Calculated properties

| Formula | Symmetry | System | Functional | Remark | Result |
|---|---|---|---|---|---|
| non-crystalline In–Ga–Zn oxide with [In]:[Ga]:[Zn] = 10:1:1 | - | 12 O atoms (those within 4 Å of the defect) at interstitial H (charge -1; as H on metal; nearest metals In at 1.7 Å, Zn at 2.2 Å, Ga at 3.0 Å, In at 3.1 Å and In at 3.5 Å) | r²SCAN | not checked against measurements; a learned potential made the glass; usually not the lowest form at this charge; includes a lasting rearrangement of the glass; without the cell's charged background, about 0.2 eV higher per unit of positive charge | average initial-state O 1s BE shift vs. the same atoms in the defect-free cell 0.00 eV |
| Ni2Al3 | P-3m1 | Ti migration by the vacancy mechanism, on Ni's site, paired with a vacancy of Ni | r²SCAN | not checked against measurements; an upper bound; activation energies built on it missed their lab check | in-plane migration barrier, (001) plane 2.51 eV; upper bound on the 3D migration barrier 3.17 eV; highest saddle-point energy for solute jumps, relative to the most stable solute–vacancy pair 2.07 eV |
| non-crystalline In–Ga–Zn oxide with [In]:[Ga]:[Zn] = 3:2:1 | - | O atom (bonded to 1 In, 1 Ga and 1 Zn at 1.82 to 2.16 Å), quenched, defect-free, sample ID 4 | LAK on r2SCAN geometries | such values missed their lab check; a learned potential made the glass | ¹⁷O QCC (C_Q) 4.30 MHz |
| bare W(110) | - | Si atom (bonded to H and 3 N) of intact adsorbed SiH(NMe2)3, coverage 0.88 per nm² | PBEsol ΔSCF on r2SCAN+rVV10 geometries | not checked against measurements; at best metastable, as a reacted form is lower | core-level Si 2p3/2 binding-energy shift (relative to Si bonded to H and 3 N in gaseous SiH(NMe2)3, after adding the adsorbate-free surface's work function) 0.34 eV |